{"compound": "orthorhombic Y₄Ge₃Si", "space_group": "Pmm2", "method": "r²SCAN", "ΔH_f [eV atom⁻¹]": -0.95}
{"compound": "rhombohedral AgTa₃V₂O₁₃", "space_group": "R-3c", "method": "r2SCAN+rVV10", "remark": "with most of the surface rearranged", "Wulff-shape surface energy Σγ_hkl A_hkl/ΣA_hkl [J m-2]": 0.85, "area fraction of the dominant facet family in the Wulff shape [%]": 46, "flatness of the equilibrium crystal shape": 1.98, "Wulff shape elongation": 1, "E_form (5 nm NP) [eV atom⁻¹]": -2.555}
{"compound": "YIrZn", "space_group": "Pnma", "system": "(001) surface", "method": "r²SCAN", "vacuum work function [eV]": 2.96}
{"compound": "monoclinic Mg₂CdZn₂S₅", "space_group": "C2", "method": "r²SCAN", "net magnetization [μB/atom]": 0.00}
{"compound": "orthorhombic AcTaO₄", "space_group": "Cmc2₁", "method": "HSE06", "V/N [Å3/atom]": 14.2}
{"compound": "Mo3N3H", "space_group": "P-3m1", "method": "r²SCAN", "ΔH_f [eV atom⁻¹]": -0.43}
{"compound": "tetragonal LiMgBeInTe₄", "space_group": "I-4", "method": "a learned potential, on a structure that the potential relaxed and DFT didn't", "equilibrium volume V_0 from ML force field relaxation only (no DFT relaxation) [Å3/atom]": 29.20, "MLIP formation energy (MLIP-relaxed structure, no DFT relaxation) [eV atom⁻¹]": -0.758, "energy relative to competing phases from a machine-learning potential, on a geometry optimized with the potential but not with DFT [meV/atom]": 22}
{"compound": "orthorhombic BaSrSiO₄", "space_group": "P2₁2₁2₁", "method": "HSE06", "calculated band-gap energy [eV]": 6.63}